Er3Si5 (P-62m, hexagonal) by r2SCAN+rVV10 => highest plasma frequency 3.72 eV, ratio of the highest to the middle plasma frequency 1.1
SmNi2As2 (I4/mmm) by r2SCAN+rVV10 => highest plasma frequency 4.89 eV, ratio of the highest to the middle plasma frequency 1.2
Tb7HfS12 (Pnnm, orthorhombic) by r2SCAN+rVV10 => highest plasma frequency 2.49 eV, ratio of the highest to the middle plasma frequency 3.7
Dy6MgSc2HfS14 (P2/m, monoclinic) by r2SCAN+rVV10 => highest plasma frequency 2.67 eV, ratio of the highest to the middle plasma frequency 1.9
Tb5BS4 (I4/m) by r2SCAN+rVV10 => highest plasma frequency 4.59 eV, ratio of the highest to the middle plasma frequency 1.2